crystal & space group & method & remark & highest optical phonon frequency at Γ [cm^-1] \\
\hline
triclinic CaBO₃ & P1 & MACE-MPA-0 (machine-learned potential) & without LO-TO splitting & 1401 \\